DFT results

surface reaction ScBr3(ads) → ScBr2(ads) + Br(ads) on Al/Sc-terminated Al3Sc(111) initially covered with 10.3 H adatoms per nm², 1.16 nm² surface supercell; rev-vdW-DF2 (remark: this method missed its lab check on clean surfaces' barriers; the barrier may be too high, as the path starts above the reactants' lowest state; no saddle was found on the path); energy barrier of the proposed pathway from the adsorbed reactant 1.02 eV; maximum energy along the proposed reaction path, relative to the gas-phase reactant -1.56 eV; E_top − E_top(clean surface) for the proposed reaction path, both vs. gas phase 0.86 eV
N_O near the a-Al2O3/a-InGaZnO4 interface, a-Al2O3 side, 2.6 Å from interface 2, site with 2 Al nearest neighbors; HSE06 hybrid DFT (remark: one site in one model; its depth differs with its charge); total spin magnetisation in charge state +1 0.00 Bohr magnetons; d(N–O), shortest bond of the N atom, q = +1 1.570 Å; IAO partial charge on N (charge state +1) -0.70 e
ordered Hf0.5Zr0.5O2 (No. 7), Pt atom occupying a Hf lattice site, polar orthorhombic phase, Hf and Zr in alternate (001) planes, charge -3, spin 1/2, about C1 symmetry, nucleus: Zr with 7 O at 2.02 to 2.33 Å and 1 Pt at 2.77 Å, 2.77 Å from the atom with the most spin; HSE06 hybrid DFT (remark: this charge is never the stable one); site spin magnetisation (Voronoi-cell integration) 0.010 electrons; atomic s spin population ρs (PAW sphere) 0.001 electrons; integrated d spin density inside the atomic PAW sphere 0.006 electrons
α-cristobalite SiO2(101) with 4.9 single silanols per nm², O atom (in C4H11O2Si; bonded to C and Si; accepting an H bond from O) of the adsorbed product of the step O-Si(nPr)(OMe)2* + H2O → O-Si(nPr)(OH)(OMe)* + MeOH (earlier: Si(nPr)(OMe)3 binds at O-H and loses OMe as MeOH), coverage 0.61 per nm²; PBEsol ΔSCF on r2SCAN+rVV10 geometries (remark: not checked against measurements; the product may have lower forms); core-level O 1s binding-energy shift (relative to O bonded to C and Si in gaseous Si(nPr)(OMe)3) 0.28 eV
amorphous 2:1:3 indium-gallium-zinc oxide, In atom (bonded to 6 O; 2.61 Å from the defect) at interstitial H (charge +1; as a hydroxyl; nearest metals Zn at 2.4 Å, Zn at 2.4 Å, In at 2.5 Å, In at 2.6 Å and In at 2.7 Å); HSE06 on r2SCAN geometries (remark: such values missed their lab check, which had only other elements; a learned potential made the glass; the sign means little, as η is near 1); ¹¹⁵In quadrupole coupling C_Q (eQV_zz/h) -142 MHz
CH3N(CH2)CHCH adsorbed on CoSi2(110) exposing both Co and Si atoms; r2SCAN+rVV10//rev-vdW-DF2 (remark: the same calculation in rev-vdW-DF2 missed its lab check); formation energy referenced to gas-phase CH4, NH3 and H2 3.81 eV
the reaction SiH3Cl* → SiH2Cl* + H* on Co/Si-terminated CoSi(100) precovered with 1.9 (Cp) per nm², 1.56 nm² cell; rev-vdW-DF2 (remark: this method missed its lab check on clean surfaces' barriers; it may split as it lands); ETS − EIS, with the adsorbed reactant as initial state 0.47 eV
reaction Al(dmap)Cl* → Al(dmap)* + Cl* on Al/Cu-terminated η2-CuAl(001) (axes b < c < a), dmap: 1-dimethylamino-2-propoxide; rev-vdW-DF2 (remark: this method puts whole depositions too far uphill); energy change of the surface reaction, each species adsorbed on its own 0.14 eV
reaction Ni(CH2CHCH2)(Cp)* → Ni(CH2CHCH)(Cp)* + H* on Ni/Si-terminated NiSi(111) precovered with 4.3 I per nm², 1.16 nm² surface supercell; rev-vdW-DF2 (remark: the layer rearranges into a higher form than its reference, and a lower one may exist); C-H bond length in the transition state (breaking bond) 1.84 Å; abs(ν_imag) at the TS, rigid slab 300 cm⁻¹; net Bader charge of the adsorbate at the transition state -0.46 e; ZPE correction to the forward barrier -0.19 eV
ZnO (P63mc) with Hf on 6.25% of the Zn sites (2.6×10²¹ cm⁻³), periodic array of neutral dopants, at the undoped r2SCAN lattice, site symmetry 3m, no spin-orbit coupling; TASK on r2SCAN geometries (remark: not checked against measurements; another form is close in energy, and other methods may prefer it); number of conduction electrons per impurity atom 2
Sb substituting for Si at the coincidence interface of tetragonal MoSi2(110) with N-terminated wurtzite AlN(000-1), one solute atom per 0.71 nm², matched at 4:9 surface cells, rotated by 0.1°, AlN strained by -2.8% and -3.1%; RPBE (remark: the same calculation in r2SCAN missed its lab check; an idealized interface, with no sites tried inside the AlN; may depend strongly on the coverage; the conductor would break within itself first; the fracture surfaces are metastable); Rice-Wang change in work of separation per solute atom, solute on the MoSi2 fracture surface (negative if embrittling) -1.92 eV
amorphous Ga-Zn-O with Ga:Zn = 1:2, Zn atom (bonded to 3 O and 1 H; to 4 O without the defect; 1.95 Å from the defect) at an O vacancy holding two H (charge +2; as one H on metal and a hydroxyl; the missing O was bonded to 1 Ga and 3 Zn; nearest metals Ga at 1.7 Å, Zn at 2.1 Å, Zn at 2.3 Å, Zn at 2.9 Å and Ga at 3.4 Å); LAK on r2SCAN geometries (remark: such values missed their lab check; a learned potential made the glass); C_Q (e²qQ/h) of ⁶⁷Zn 39.2 MHz
WC (No. 187), freestanding 0.71-nm-thick (0001)-oriented thin film, 5 atomic planes, W termination on each side, ordered H adsorption on the top surface at 6.8 atoms nm⁻²; PBEsol + non-self-consistent spin-orbit coupling on rescaled r2SCAN geometries; DOS at EF per conductor atom 0.424 states/(eV atom)
HfO2-on-silicon system with (001) substrate orientation, O atom (bonded to 1 Si at 1.64 Å and 2 Hf at 2.26 to 2.39 Å; 3.0 Å from the defect's centre; 1.4 Å into the amorphous HfO2 from the interface) at an O vacancy with added F (charge +1; 0.5 Å into the amorphous HfO2 from the interface) in a stack; HSE06 hybrid DFT (remark: one small model of the interface); IAO-derived net atomic charge q(O) in the ground state -0.88 e
sapphire (Al2O3), vacancy-La pair (V_O–La_Al), μ_tot(q = +2) = 0 μB, μ_tot(q = +1) = 1 μB, q = +1 in a metastable atomic configuration; HISS + one-dimensional multiphonon theory with HSE06 coupling (remark: other routes probably dominate; such values missed their lab check badly, and real capture can be far faster); direct multiphonon electron capture cross-section at 300 K, charge state +2 1e-24 cm²
MgAl2O4 spinel (Fd-3m), Ir on Mg's site; r2SCAN with HSE06 band edges (remark: such peaks were too low in GaN); emission peak energy for radiative electron capture in charge state +1 2.83 eV
pristine (100) facet of TiN, one impact of a neutral 25 eV H atom, incident along the normal, aimed at a point 0.1 Å from the highest Ti atom, on a line that passes 0.10 Å from Ti 0.2 Å below the top and 0.10 Å from N 2.2 Å below the top, slab at 0 K, at the moment of the greatest force on the projectile; PBEsol on r2SCAN geometries (remark: not checked against measurements; the pseudopotentials make the closest collision's repulsion too high; one trajectory, not a mean; leaves out the loss to the electrons, which may be larger); E_pot − E_pot(slab at rest, projectile at ∞) 24.25 eV
MgO, Na-B pair (Na_Mg–B_Mg), charge -1, spin 1/2, about Cs symmetry, nucleus: O with 5 Mg at 1.96 to 2.05 Å, 2.76 Å from the atom with the most spin; DD-PBE0 on HSE06 geometries; isotropic ¹⁷O hyperfine constant A_iso -38.7 MHz; anisotropic ¹⁷O hyperfine coupling constant b (A∥ = a + 2b) -4.15 MHz; nuclear quadrupole coupling constant of ¹⁷O 1.60 MHz; site spin magnetisation (Voronoi-cell integration) 0.037 electrons
Si42C10O64 model of amorphous silicon oxycarbide containing 9 at.% carbon and no hydrogen, reaction Si-C + HBr → Si-Br + H-C of one molecule with one Si-C bond, at a 1.85 Å scissile bond chosen as representative, where the attacked silicon has 3 O and 1 C ligands and the leaving carbon binds 4 Si, its other bonds at 106°, 114° and 122° to this one; PBE0-D3(BJ) on r2SCAN+rVV10 geometries (remark: not checked against measurements; the glass is a bond-switching model); reactant complex energy with respect to the isolated molecule and the empty glass -0.48 eV
clean (100) surface of germanium with p(2×2) ordering of buckled dimers, Mg atom (bonded to 7 C, and to Ge of the surface) of intact adsorbed MgCp2, surface coverage 0.78 nm⁻²; r2SCAN ΔSCF on r2SCAN+rVV10 geometries (remark: not checked against measurements; partly dissociated, with a bond stretched by over 18%); core-level Mg 2p3/2 binding-energy shift relative to Mg bonded to 10 C in gaseous MgCp2 -1.36 eV; initial-state part of the Mg 2p3/2 shift (relative to Mg bonded to 10 C in gaseous MgCp2) 0.74 eV; final-state (screening) part of the Mg 2p3/2 shift (relative to Mg bonded to 10 C in gaseous MgCp2) -2.10 eV
CH3CH2OH* dissociation to CH3CHOH* + H* on CO/Mo(110) with 10.7 CO species/nm², 1.12 nm² surface supercell; rev-vdW-DF2 (remark: this method missed its lab check on clean surfaces' barriers); ETS − EIS, with the adsorbed reactant as initial state 1.15 eV; transition-state energy referenced to the vapour-phase reactant 0.66 eV
rhombohedral TiBaO3, Be atom occupying a Ba lattice site, atoms exchanged with reservoirs of the pure elements; HSE06 hybrid DFT (remark: not checked against measurements); E_form (EF at midgap) 3.21 eV; thermodynamically stable charge state at EF = E_VBM + Eg/2 0.00 e; E_form at the VBM (q = +2) 1.03 eV; E_form at the VBM (q = 0) 3.21 eV
diamond(100)-(2×1) with each dimer atom capped by one H, plus 2.0 nm⁻² adsorbed HF, surface unit cell of 1.01 nm²; RPBE//r2SCAN+rVV10 (remark: a rebuilt layer, which a real surface needn't reach; r2SCAN+rVV10 missed its lab check on level shifts); vacuum level offset between the modified and unmodified surfaces (modified minus unmodified), referenced to the bulk-like region of the slab 0.73 eV
monoclinic HfO2 (No. 14), vacancy-N pair (V_O–N_O), O sites: CN = 3 to Hf, d_avg = 2.08 Å, and CN = 3 to Hf, d_avg = 2.08 Å, M = 0 μB (q = +3), 1 μB (q = +2), metastable at q = +3; r2SCAN meta-GGA (remark: one charge is never the lowest (negative U)); total mass-weighted distortion ΔQ (+3/+2) 5.33 amu^½ Å; largest atom displacement on changing charge state, +3/+2 0.66 Å
gas-phase oxidative addition Ru(cymene) + CH3OH → RuH(cymene)(CH3O), cymene: p-cymene; PBE0-D3(BJ)//ωB97X-D3(BJ) (ωB97X-V for some structures) (remark: the same calculation in ωB97M-V missed its lab check on activation energies); transition-state enthalpy relative to the separated reactants at 298 K for the triplet pathway 19.2 kJ/mol
S on O's site near the interface of amorphous HfO2 on monolayer MoS2, 0.9 Å into the amorphous HfO2 from interface 2, at a site bonded to 3 Hf, Fermi level at the VBM of monolayer MoS2, against orthorhombic S8 and O2 molecules; r2SCAN+rVV10 (remark: one site in one model; includes a wider rearrangement of the stack; not converged with the cell's size; an unsure charge correction; not checked against measurements); formation energy (q = +6) -3.76 eV
surface reaction SiHCl3_ad → SiCl3_ad + H_ad on Si-terminated WSi2(112) (tetragonal phase) in the presence of 8.0 coadsorbed Cl per nm², 1.24 nm² surface supercell; optB88-vdW//rev-vdW-DF2 (remark: the same calculation in rev-vdW-DF2 missed its lab check on clean surfaces' barriers; the surface itself rearranges; counts from the reactant's rearranged layer; the top may be too high, as its layer is in a higher form than the reactant's; may include a further rebuilding of the surface; it binds differently on the clean surface); change in apparent activation energy relative to the clean surface, both measured from the gas phase 2.67 eV
w-AlN with 6.25% Zr and 2.08% compensating vacancies on the cation sublattice, (0001) film, -2% biaxial strain, one Al44Zr3N48 SQS, lowest-barrier unconstrained switching path found, 48 f.u.; r2SCAN meta-GGA (remark: not checked against measurements); switching barrier Eb 74.5 meV per formula unit
otherwise H-covered Si(001)-2×1, reaction GeH3SiH3(g) → GeH2SiH3* + H* (dissociative adsorption) at the two atoms of one dimer (bare Si and bare Si), 2.36 nm² cell; r2SCAN+rVV10; TS bond length of the new Ge-Si bond 3.07 Å; TS bond length of the new H-Si bond 1.60 Å; saddle-point distance R(Ge···H) of the bond broken in the reaction 1.82 Å
interstitial O near the interface of amorphous ZrO2 on amorphous Al2O3, 3.2 Å into the amorphous ZrO2 from interface 2, bonded to 2 O at charge +2, bonded to 3 Zr at charge -2; HSE06 hybrid DFT (remark: one site in one model; the defect moves or rebonds away from this site; its depth differs with its charge); total spin magnetisation in charge state -1 1 Bohr magnetons; d(O–Zr), shortest bond of the O atom, q = -1 2.075 Å; IAO partial charge on O (charge state -1) -0.73 e; largest local magnetic moment by Hirshfeld analysis, on O, charge state -1 0.66 Bohr magnetons
reaction Al(N(CH3)2)2(Me-amd)* → Al(N(CH3)2)2* + Me-amd* on Al/Cu-terminated θ-CuAl2(101), Me-amd: N,N'-dimethylacetamidinate; optB88-vdW//rev-vdW-DF2 (remark: the same calculation in rev-vdW-DF2 missed its lab check; the surface itself rearranges); ETS − EIS, with the adsorbed reactant as initial state 0.62 eV; transition-state energy referenced to the vapour-phase reactant -1.75 eV
all-amorphous HfO2-on-In3GaZn2O8 stack, O atom (bonded to 2 Al at 1.78 to 1.82 Å and 1 Zn at 1.88 Å; bonded to the added Al; 1.2 Å into the amorphous HfO2 from the interface) at an O vacancy with 2 Al in place of 2 Hf beside it (charge 0; 1.1 Å into the amorphous HfO2 from the interface) in a stack; r2SCAN ΔSCF on HSE06 geometries (remark: atoms' shifts narrowly missed their lab check; one small model of the interface; includes a wider rearrangement of the stack; atoms move off their sites); EB − ⟨EB⟩ for O 1s (average taken inside the amorphous HfO2 without the defect) -0.06 eV